compound	functional	remark	DC dielectric constant
a-Al₂₅Ta₁₀.₇O₆₄.₃	r²SCAN	a learned potential made the glass	11.2
a-Zr₂₁.₇Sc₁₀.₃Y₃.₆O₆₄.₃	r²SCAN	a learned potential made the glass	21.1
amorphous Sn61Zr24Si15 oxide	r²SCAN	a learned potential made the glass	14.2
amorphous Hf42Al29Zr20La9 oxynitride with 13% N	r²SCAN	a learned potential made the glass	17.7
a-La₁₇.₇Ta₉.₇Ti₇.₃O₆₅.₃	r²SCAN	a learned potential made the glass	21.1
a-SiCN:H (58 at.% Si, 14 at.% C, 13 at.% N and 15 at.% H, 2.523 g/cc)	r²SCAN	a learned potential made the glass	13.0
a-Ta₂₂.₂Ti₇.₄O₇₀.₄	r²SCAN	a learned potential made the glass	22.5
a-Sn₁₄.₈In₉.₅Si₈.₈Al₂.₁O₆₄.₇	r²SCAN	a learned potential made the glass	11.5
amorphous Sn49Al40In11 oxide	r²SCAN	a learned potential made the glass	12.8
a-B₂₁Si₁₁.₇Ba₆.₂O₆₁.₁	r²SCAN	a learned potential made the glass	5.62
amorphous Ca35Al33Si32 oxynitride with 25% N	r²SCAN	a learned potential made the glass	9.83
amorphous In61Sn27Ga12 oxide	r²SCAN	a learned potential made the glass	15.2
amorphous Ta37Hf35Al28 oxide	r²SCAN	a learned potential made the glass	15.8
amorphous Y52Ti48 oxide	r²SCAN	a learned potential made the glass	21.8
amorphous Si60Al40 oxide	r²SCAN	a learned potential made the glass	4.72
a-Si₁₅.₉Al₁₄.₆Sr₁₃.₇O₃₂.₃N₂₃.₄	r²SCAN	a learned potential made the glass	10.1
glassy Hf-La-Al-O-N (cation ratio Hf:La:Al = 47:28:25, N/(N+O) = 0.35)	r²SCAN	a learned potential made the glass	21.9
amorphous Al63La20Hf17 oxide	r²SCAN	a learned potential made the glass	13.8
amorphous Ta59Y35Si6 oxide	r²SCAN	a learned potential made the glass	18.3
amorphous Ga63Zn37 oxide	r²SCAN	a learned potential made the glass	11.4
a-In₁₉.₃Ge₁₀Sn₄.₈Ga₃O₆₃	r²SCAN	a learned potential made the glass	13.5
a-Hf₂₂Ti₈.₂Ta₂.₆O₆₇.₁	r²SCAN	a learned potential made the glass	19.4
amorphous Sn71Ga15W14 oxide	r²SCAN	a learned potential made the glass	13.7
a-Lu₁₆.₇Ta₁₆.₇O₆₆.₇	r²SCAN	a learned potential made the glass	16.3
a-Sn₁₅.₉In₁₂.₄Zr₅Ge₂.₁O₆₄.₆	r²SCAN	a learned potential made the glass	16.2
amorphous Al90Hf10 oxide	r²SCAN	a learned potential made the glass	9.38
a-Hf₁₇.₂Al₁₁.₇La₇.₇O₆₃.₄	r²SCAN	a learned potential made the glass	17.0
amorphous Zr59Ta41 oxide	r²SCAN	a learned potential made the glass	20.8
a-Al₂₉.₇Mg₁₁.₂Ca₇.₈O₂₇.₂N₂₄.₁	r²SCAN	a learned potential made the glass	10.5
a-In₂₅.₃Ga₈.₇Mg₇.₅O₅₈.₅	r²SCAN	a learned potential made the glass	13.9
a-Ta₁₄.₈La₁₂.₂Hf₅.₉O₆₇.₁	r²SCAN	a learned potential made the glass	21.5
amorphous Si79B11Li10 oxide	r²SCAN	a learned potential made the glass	4.05